With r²SCAN, we obtain for an O atom (bonded to 3 In and 1 Zn; 3.85 Å from the defect) at an O vacancy holding one H (charge -1; as H on metal; the missing O was bonded to 4 In; nearest metals In at 1.9 Å, In at 2.1 Å, In at 2.4 Å, In at 2.9 Å and Ga at 3.5 Å) in amorphous In-Ga-Zn-O (In:Ga:Zn = 3:2:1) (remark: not checked against measurements; a learned potential made the glass; it may ionize in a larger cell; metals trap two of the electrons, and in HSE06 such forms are almost never as stable as charge +1; without the cell's charged background, about 0.2 eV higher per unit of positive charge; with the core hole its sign may differ) an initial-state O 1s binding energy relative to the average for oxygen in the defect-free film of -0.39 eV and an initial-state contribution to the O 1s binding energy shift, referenced to the same atom with no defect present of -0.15 eV. Calculations on an O atom (bonded to 2 In and 2 Zn; 2.86 Å from the defect) at interstitial H (charge -1; as H on metal; nearest metals In at 1.8 Å, Zn at 2.6 Å, In at 3.1 Å, Zn at 3.1 Å and Zn at 3.1 Å) in amorphous In-Zn oxide (In:Zn = 1:1) with r²SCAN (remark: not checked against measurements; a learned potential made the glass; usually not the lowest form at this charge; without the cell's charged background, about 0.2 eV higher per unit of positive charge; with the core hole its sign may differ) yield an initial-state O 1s binding energy relative to the average for oxygen in the defect-free film of 0.08 eV and an initial-state contribution to the O 1s binding energy shift, referenced to the same atom with no defect present of 0.01 eV. Calculations on an O atom (bonded to 2 Ga and 1 Zn; 3.00 Å from the defect) at an O vacancy (charge 0; the missing O was bonded to 2 Ga and 1 Zn; nearest metals Ga at 1.3 Å, Zn at 1.8 Å, Ga at 2.4 Å, Ga at 2.9 Å and Zn at 3.5 Å) in non-crystalline Ga-Zn oxide of metal composition Ga:Zn = 5:1 with r²SCAN (remark: not checked against measurements; a learned potential made the glass; with the core hole its sign may differ) yield an initial-state O 1s binding energy relative to the average for oxygen in the defect-free film of -0.47 eV and an initial-state contribution to the O 1s binding energy shift, referenced to the same atom with no defect present of 0.08 eV. With r²SCAN, we obtain for an O atom (bonded to 1 In, 1 Ga and 1 Zn; 2.91 Å from the defect) at an O vacancy holding one H (charge -1; as H on metal; the missing O was bonded to 1 In, 1 Ga and 1 Zn; nearest metals Ga at 1.7 Å, In at 2.2 Å, Zn at 2.4 Å, Zn at 3.1 Å and Zn at 3.2 Å) in amorphous In-Ga-Zn-O (In:Ga:Zn = 1:1:2) (remark: not checked against measurements; a learned potential made the glass; it may ionize in a larger cell; metals trap two of the electrons, and in HSE06 such forms are almost never as stable as charge +1; without the cell's charged background, about 0.2 eV higher per unit of positive charge; with the core hole its sign may differ) an initial-state O 1s binding energy relative to the average for oxygen in the defect-free film of -0.35 eV and an initial-state contribution to the O 1s binding energy shift, referenced to the same atom with no defect present of -0.08 eV. With r²SCAN, we obtain for an O atom (bonded to 1 Ga and 2 Zn; to 1 Ga and 3 Zn without the defect; 3.19 Å from the defect) at interstitial H (charge -1; as a hydroxyl; nearest metals Ga at 2.4 Å, Zn at 2.5 Å, Zn at 3.1 Å, Ga at 3.1 Å and Zn at 3.2 Å) in amorphous Ga-Zn oxide (Ga:Zn = 2:1) (remark: not checked against measurements; a learned potential made the glass; it may ionize in a larger cell; metals trap two of the electrons; without the cell's charged background, about 0.2 eV higher per unit of positive charge; with the core hole its sign may differ) an initial-state O 1s binding energy relative to the average for oxygen in the defect-free film of -0.96 eV and an initial-state contribution to the O 1s binding energy shift, referenced to the same atom with no defect present of -0.79 eV. Calculations on an O atom (bonded to 3 Ga; 3.88 Å from the defect) at interstitial H (charge -1; as a hydroxyl; nearest metals Ga at 2.4 Å, In at 2.6 Å, Ga at 2.7 Å, Ga at 2.9 Å and Ga at 2.9 Å) in non-crystalline In-Ga oxide of metal composition In:Ga = 1:5 with r²SCAN (remark: not checked against measurements; a learned potential made the glass; metals trap two of the electrons, and in HSE06 such forms are almost never as stable as charge +1; without the cell's charged background, about 0.2 eV higher per unit of positive charge; with the core hole its sign may differ) yield an initial-state O 1s binding energy relative to the average for oxygen in the defect-free film of 0.47 eV and an initial-state contribution to the O 1s binding energy shift, referenced to the same atom with no defect present of 0.16 eV. Calculations on an O atom (bonded to 4 In; 2.93 Å from the defect) at interstitial H (charge -1; as H on metal; nearest metals In at 1.7 Å, In at 2.7 Å, In at 2.9 Å, In at 3.3 Å and In at 3.4 Å) in non-crystalline In-Ga oxide of metal composition In:Ga = 2:1 with r²SCAN (remark: not checked against measurements; a learned potential made the glass; usually not the lowest form at this charge; includes a lasting rearrangement of the glass; without the cell's charged background, about 0.2 eV higher per unit of positive charge; with the core hole its sign may differ) yield an initial-state O 1s binding energy relative to the average for oxygen in the defect-free film of 0.26 eV and an initial-state contribution to the O 1s binding energy shift, referenced to the same atom with no defect present of 0.20 eV. Calculations on an O atom (bonded to 1 In, 1 Ga and 1 Zn; 3.14 Å from the defect) at an O vacancy (charge 0; the missing O was bonded to 2 In and 1 Ga; nearest metals In at 1.3 Å, In at 1.8 Å, Ga at 2.9 Å, Zn at 3.3 Å and Zn at 3.5 Å) in amorphous In-Ga-Zn-O (In:Ga:Zn = 1:3:2) with r²SCAN (remark: not checked against measurements; a learned potential made the glass; with the core hole its sign may differ) yield an initial-state O 1s binding energy relative to the average for oxygen in the defect-free film of -0.32 eV and an initial-state contribution to the O 1s binding energy shift, referenced to the same atom with no defect present of 0.13 eV. With r²SCAN, we obtain for an O atom (bonded to 2 Ga and 1 Zn; 3.13 Å from the defect) at interstitial H (charge -1; as a hydroxyl; nearest metals Zn at 2.4 Å, Ga at 2.6 Å, Zn at 2.6 Å, Ga at 2.7 Å and Zn at 2.8 Å) in amorphous In-Ga-Zn-O (In:Ga:Zn = 1:1:4) (remark: not checked against measurements; a learned potential made the glass; the structure isn't a minimum in HSE06; it may ionize in a larger cell; metals trap two of the electrons, and in HSE06 such forms are almost never as stable as charge +1; includes a lasting rearrangement of the glass; without the cell's charged background, about 0.2 eV higher per unit of positive charge; with the core hole its sign may differ) an initial-state O 1s binding energy relative to the average for oxygen in the defect-free film of 0.37 eV and an initial-state contribution to the O 1s binding energy shift, referenced to the same atom with no defect present of -0.04 eV. With r²SCAN, we obtain for an O atom (bonded to 1 In, 1 Ga and 2 Zn; 3.13 Å from the defect) at interstitial H (charge -1; as H on metal; nearest metals Zn at 1.6 Å, Zn at 1.8 Å, In at 2.6 Å, Ga at 3.1 Å and Ga at 3.4 Å) in amorphous In-Ga-Zn-O (In:Ga:Zn = 2:3:1) (remark: not checked against measurements; a learned potential made the glass; usually not the lowest form at this charge; includes a lasting rearrangement of the glass; without the cell's charged background, about 0.2 eV higher per unit of positive charge; with the core hole its sign may differ) an initial-state O 1s binding energy relative to the average for oxygen in the defect-free film of 0.73 eV and an initial-state contribution to the O 1s binding energy shift, referenced to the same atom with no defect present of 0.12 eV. With r²SCAN, we obtain for an O atom (bonded to 1 In, 1 Ga and 1 Zn; 2.97 Å from the defect) at an O vacancy (charge +2; the missing O was bonded to 1 In, 1 Ga and 2 Zn; nearest metals Zn at 1.9 Å, Ga at 2.2 Å, In at 2.6 Å, Zn at 2.7 Å and Zn at 3.0 Å) in InGaZnO4 (amorphous, low density, 4.75 g/cm³) (remark: not checked against measurements; a learned potential made the glass; includes a lasting rearrangement of the glass; without the cell's charged background, about 0.2 eV higher per unit of positive charge; with the core hole its sign may differ) an initial-state O 1s binding energy relative to the average for oxygen in the defect-free film of 0.19 eV and an initial-state contribution to the O 1s binding energy shift, referenced to the same atom with no defect present of 0.33 eV. With r²SCAN, we obtain for an O atom (bonded to 2 In and 2 Ga; 3.08 Å from the defect) at interstitial H (charge -1; as a hydroxyl; nearest metals Ga at 2.5 Å, Ga at 2.6 Å, In at 2.8 Å, In at 3.0 Å and In at 3.1 Å) in non-crystalline In-Ga oxide of metal composition In:Ga = 1:2 (remark: not checked against measurements; a learned potential made the glass; metals trap two of the electrons, and in HSE06 such forms are almost never as stable as charge +1; includes a lasting rearrangement of the glass; without the cell's charged background, about 0.2 eV higher per unit of positive charge; with the core hole its sign may differ) an initial-state O 1s binding energy relative to the average for oxygen in the defect-free film of -0.14 eV and an initial-state contribution to the O 1s binding energy shift, referenced to the same atom with no defect present of 0.21 eV. With r²SCAN, we obtain for an O atom (bonded to 1 In, 1 Ga and 1 Zn; 3.72 Å from the defect) at an O vacancy holding one H (charge -1; as H on metal; the missing O was bonded to 2 Ga and 1 Zn; nearest metals Ga at 1.5 Å, Ga at 1.5 Å, Zn at 2.1 Å, Zn at 3.5 Å and Zn at 3.6 Å) in amorphous In-Ga-Zn-O (In:Ga:Zn = 1:4:1) (remark: not checked against measurements; a learned potential made the glass; metals trap two of the electrons, and in HSE06 such forms are almost never as stable as charge +1; without the cell's charged background, about 0.2 eV higher per unit of positive charge; with the core hole its sign may differ) an initial-state O 1s binding energy relative to the average for oxygen in the defect-free film of -0.37 eV and an initial-state contribution to the O 1s binding energy shift, referenced to the same atom with no defect present of 0.06 eV. Calculations on an O atom (bonded to 2 In and 2 Zn; 3.69 Å from the defect) at an O vacancy (charge 0; the missing O was bonded to 2 In and 2 Zn; nearest metals Zn at 1.6 Å, Zn at 1.7 Å, In at 2.0 Å, In at 2.3 Å and Ga at 3.3 Å) in amorphous In-Ga-Zn oxide (In:Ga:Zn = 5:1:3) with r²SCAN (remark: not checked against measurements; a learned potential made the glass; the structure isn't a minimum in HSE06; with the core hole its sign may differ) yield an initial-state O 1s binding energy relative to the average for oxygen in the defect-free film of 0.30 eV and an initial-state contribution to the O 1s binding energy shift, referenced to the same atom with no defect present of 0.08 eV. With r²SCAN, we obtain for an O atom (bonded to 2 In and 1 Ga; 3.28 Å from the defect) at an O vacancy with one H 2.4 Å away (charge -1; as H on metal; the missing O was bonded to 1 In and 2 Ga; the metals nearest to the vacant site are Ga at 1.3 Å, In at 1.9 Å, Ga at 2.2 Å, Ga at 3.6 Å and In at 3.6 Å) in non-crystalline In-Ga oxide of metal composition In:Ga = 1:1 (remark: not checked against measurements; a learned potential made the glass; metals trap two of the electrons, and in HSE06 such forms are almost never as stable as charge +1; without the cell's charged background, about 0.2 eV higher per unit of positive charge; with the core hole its sign may differ) an initial-state O 1s binding energy relative to the average for oxygen in the defect-free film of -0.18 eV and an initial-state contribution to the O 1s binding energy shift, referenced to the same atom with no defect present of -0.17 eV. Calculations on an O atom (bonded to 5 In; to 4 In without the defect; 2.71 Å from the defect) at interstitial H (charge -1; as H on metal; nearest metals In at 1.8 Å, In at 1.9 Å, In at 2.9 Å, In at 3.2 Å and In at 3.3 Å) in non-crystalline In-Ga oxide of metal composition In:Ga = 3:1 with r²SCAN (remark: not checked against measurements; a learned potential made the glass; usually not the lowest form at this charge; without the cell's charged background, about 0.2 eV higher per unit of positive charge; with the core hole its sign may differ) yield an initial-state O 1s binding energy relative to the average for oxygen in the defect-free film of -0.26 eV and an initial-state contribution to the O 1s binding energy shift, referenced to the same atom with no defect present of 0.03 eV. Calculations on an O atom (bonded to 2 Ga and 1 Zn; 3.94 Å from the defect) at an O vacancy holding two H (charge +2; as one H on metal and a hydroxyl; the missing O was bonded to 2 Ga and 1 Zn; nearest metals Ga at 1.6 Å, Zn at 2.7 Å, Ga at 2.8 Å, Ga at 2.8 Å and Ga at 3.1 Å) in amorphous In-Ga-Zn-O (In:Ga:Zn = 1:2:1) with r²SCAN (remark: not checked against measurements; a learned potential made the glass; without the cell's charged background, about 0.2 eV higher per unit of positive charge; with the core hole its sign may differ) yield an initial-state O 1s binding energy relative to the average for oxygen in the defect-free film of 0.16 eV and an initial-state contribution to the O 1s binding energy shift, referenced to the same atom with no defect present of 0.24 eV. With r²SCAN, we obtain for an O atom (bonded to 1 In and 3 Zn; 2.68 Å from the defect) at interstitial H (charge +1; as a hydroxyl; nearest metals Zn at 2.4 Å, Zn at 2.5 Å, Zn at 2.5 Å, Zn at 2.6 Å and Zn at 2.6 Å) in non-crystalline In-Zn oxide of metal composition In:Zn = 1:5 (remark: not checked against measurements; a learned potential made the glass; includes a lasting rearrangement of the glass; without the cell's charged background, about 0.2 eV higher per unit of positive charge; with the core hole its sign may differ) an initial-state O 1s binding energy relative to the average for oxygen in the defect-free film of -0.65 eV and an initial-state contribution to the O 1s binding energy shift, referenced to the same atom with no defect present of -0.39 eV. With r²SCAN, we obtain for an O atom (bonded to 3 Ga; 2.75 Å from the defect) at interstitial H (charge +1; as a hydroxyl; nearest metals Ga at 2.4 Å, Ga at 2.4 Å, Ga at 2.6 Å, Ga at 2.7 Å and Ga at 3.4 Å) in am-Ga2O3 (remark: not checked against measurements; a learned potential made the glass; without the cell's charged background, about 0.2 eV higher per unit of positive charge; with the core hole its sign may differ) an initial-state O 1s binding energy relative to the average for oxygen in the defect-free film of 0.37 eV and an initial-state contribution to the O 1s binding energy shift, referenced to the same atom with no defect present of 0.22 eV. With r²SCAN, we obtain for an O atom (bonded to 1 Ga and 3 Zn; 2.83 Å from the defect) at an O vacancy holding one H (charge -1; as H on metal; the missing O was bonded to 1 In, 1 Ga and 2 Zn; nearest metals Zn at 1.6 Å, Zn at 1.8 Å, Ga at 2.2 Å, In at 2.3 Å and Zn at 2.6 Å) in amorphous In-Ga-Zn-O (In:Ga:Zn = 1:3:6) (remark: not checked against measurements; a learned potential made the glass; it may ionize in a larger cell; metals trap two of the electrons, and in HSE06 such forms are almost never as stable as charge +1; without the cell's charged background, about 0.2 eV higher per unit of positive charge; with the core hole its sign may differ) an initial-state O 1s binding energy relative to the average for oxygen in the defect-free film of -0.19 eV and an initial-state contribution to the O 1s binding energy shift, referenced to the same atom with no defect present of 0.03 eV. With r²SCAN, we obtain for an O atom (bonded to 2 In and 2 Zn; 3.09 Å from the defect) at an O vacancy holding two H (charge +2; as one H on metal and a hydroxyl; the missing O was bonded to 2 In and 1 Zn; nearest metals Zn at 1.8 Å, In at 2.2 Å, In at 2.5 Å, In at 3.4 Å and In at 3.4 Å) in non-crystalline In-Zn oxide of metal composition In:Zn = 5:1 (remark: not checked against measurements; a learned potential made the glass; without the cell's charged background, about 0.2 eV higher per unit of positive charge; with the core hole its sign may differ) an initial-state O 1s binding energy relative to the average for oxygen in the defect-free film of 0.23 eV and an initial-state contribution to the O 1s binding energy shift, referenced to the same atom with no defect present of 0.11 eV. Calculations on an O atom (bonded to 2 Ga and 1 Zn; 2.32 Å from the defect) at an O vacancy holding one H (charge -1; as H on metal; the missing O was bonded to 1 Ga and 3 Zn; nearest metals Zn at 1.7 Å, Ga at 1.7 Å, Zn at 1.8 Å, Zn at 2.1 Å and Zn at 3.7 Å) in non-crystalline Ga-Zn oxide of metal composition Ga:Zn = 1:1 with r²SCAN (remark: not checked against measurements; a learned potential made the glass; it may ionize in a larger cell; metals trap two of the electrons; without the cell's charged background, about 0.2 eV higher per unit of positive charge; with the core hole its sign may differ) yield an initial-state O 1s binding energy relative to the average for oxygen in the defect-free film of -0.36 eV and an initial-state contribution to the O 1s binding energy shift, referenced to the same atom with no defect present of -0.34 eV. With r²SCAN, we obtain for an O atom (bonded to 1 In, 1 Ga and 1 Zn; 2.27 Å from the defect) at an O vacancy with one H 2.2 Å away (charge -1; as H on metal; the missing O was bonded to 1 In and 2 Ga; the metals nearest to the vacant site are Ga at 1.0 Å, Ga at 1.8 Å, In at 2.7 Å, In at 3.0 Å and Zn at 3.4 Å) in amorphous In-Ga-Zn-O (In:Ga:Zn = 2:1:1) (remark: not checked against measurements; a learned potential made the glass; metals trap two of the electrons, and in HSE06 such forms are almost never as stable as charge +1; without the cell's charged background, about 0.2 eV higher per unit of positive charge; with the core hole its sign may differ) an initial-state O 1s binding energy relative to the average for oxygen in the defect-free film of -0.01 eV and an initial-state contribution to the O 1s binding energy shift, referenced to the same atom with no defect present of 0.44 eV. With r²SCAN, we obtain for an O atom (bonded to 1 In and 2 Ga; to 2 In and 2 Ga without the defect; 3.17 Å from the defect) at interstitial H (charge -1; as H on metal; nearest metals In at 1.8 Å, Zn at 2.0 Å, In at 2.6 Å, Ga at 3.0 Å and Ga at 3.2 Å) in amorphous In-Ga-Zn oxide (In:Ga:Zn = 4:1:1) (remark: not checked against measurements; a learned potential made the glass; usually not the lowest form at this charge; without the cell's charged background, about 0.2 eV higher per unit of positive charge; with the core hole its sign may differ) an initial-state O 1s binding energy relative to the average for oxygen in the defect-free film of 0.62 eV and an initial-state contribution to the O 1s binding energy shift, referenced to the same atom with no defect present of 0.05 eV. With r²SCAN, we obtain for an O atom (bonded to 3 In; 2.91 Å from the defect) at an O vacancy with one H 2.2 Å away (charge -1; as H on metal; the missing O was bonded to 3 In and 1 Ga; the metals nearest to the vacant site are Ga at 1.6 Å, In at 2.2 Å, In at 2.5 Å, In at 2.5 Å and Ga at 3.4 Å) in amorphous In-Ga-Zn oxide (In:Ga:Zn = 2:1:2) (remark: not checked against measurements; a learned potential made the glass; it may ionize in a larger cell; metals trap two of the electrons, and in HSE06 such forms are almost never as stable as charge +1; without the cell's charged background, about 0.2 eV higher per unit of positive charge; with the core hole its sign may differ) an initial-state O 1s binding energy relative to the average for oxygen in the defect-free film of -0.31 eV and an initial-state contribution to the O 1s binding energy shift, referenced to the same atom with no defect present of -0.15 eV. With r²SCAN, we obtain for an O atom (bonded to 3 In; to 4 In without the defect; 1.56 Å from the defect) at interstitial H (charge -1; as a hydroxyl; nearest metals In at 2.5 Å, In at 2.6 Å, In at 2.8 Å, In at 2.9 Å and In at 3.3 Å) in am-In2O3 (remark: not checked against measurements; a learned potential made the glass; it may ionize in a larger cell; metals trap two of the electrons, and in HSE06 such forms are almost never as stable as charge +1; without the cell's charged background, about 0.2 eV higher per unit of positive charge; with the core hole its sign may differ) an initial-state O 1s binding energy relative to the average for oxygen in the defect-free film of -0.71 eV and an initial-state contribution to the O 1s binding energy shift, referenced to the same atom with no defect present of -0.45 eV. Calculations on an O atom (bonded to 1 Ga and 3 Zn; 3.89 Å from the defect) at an O vacancy (charge 0; the missing O was bonded to 2 Ga and 1 Zn; nearest metals Zn at 1.5 Å, Ga at 1.9 Å, Ga at 2.4 Å, Zn at 3.2 Å and Zn at 3.4 Å) in non-crystalline Ga-Zn oxide of metal composition Ga:Zn = 1:2 with r²SCAN (remark: not checked against measurements; a learned potential made the glass; with the core hole its sign may differ) yield an initial-state O 1s binding energy relative to the average for oxygen in the defect-free film of -0.61 eV and an initial-state contribution to the O 1s binding energy shift, referenced to the same atom with no defect present of 0.08 eV.